Calculated properties

Q: What does DFT (r2SCAN) give for Hf4Fe4Ge7 (I4/mmm)?
A: The density of electronic states at εF is 0.43 per eV per atom.

Q: What does DFT (r2SCAN) give for Sc1 W4 Zr1 (F-43m, No. 216)?
A: The 3d-projected local density of states at the Fermi level per eV per scandium atom is 0.62, the 4d-projected local density of states at the Fermi level per eV per zirconium atom is 0.81 and the 5d-projected local density of states at the Fermi level per eV per tungsten atom is 0.40.

Q: What does DFT (r2SCAN) give for the 189Os nuclear gamma resonance (NGR) spectrum of O6 Os1 Ra2 Sc1 (Fm-3m, No. 225)?
A: The Os Mössbauer isomer shift with respect to the ¹⁸⁹Ir source is 0.08 mm/s.

Q: What does DFT (r2SCAN) give for Ti2GeC MAX phase?
A: The titanium electric field gradient (Vzz) is 1.17 ×10²¹ V/m², the Ti quadrupolar asymmetry parameter ηQ is 0.00, the Ti quadrupolar coupling magnitude is 6.97 MHz, the highest nuclear quadrupole resonance frequency of titanium is 1.49 MHz, the germanium electric field gradient (Vzz) is -21.5 ×10²¹ V/m² and the Ge quadrupolar asymmetry parameter ηQ is 0.00.

Task: estimate the DFT (r2SCAN) result for Ga3 S1 Se4 Y8 (R-3m, No. 166).
Answer: formation enthalpy -1.6 eV/atom

Task: estimate the r²SCAN+rVV10 result for Ba2 Ca1 Pd4 Sb3 (P-4m2, No. 115).
Answer: N(EF) with SOC 0.48 per eV per atom

Q: What does DFT (r2SCAN) give for TaMnRhGa (F-43m)?
A: The Ga 4s electron count per atom (filled states) is 1.1, the gallium 4s band centre (filled states only, valence band top at zero) is -8.05 eV, the Ga 4p electron count per atom (filled states) is 2.5 and the gallium 4p band centre (filled states only, valence band top at zero) is -4.13 eV.

Task: estimate the DFT (r2SCAN) result for Li1 O5 Pa1 V1 (C2/c, No. 15).
Answer: cell volume per atom 15 Å3/atom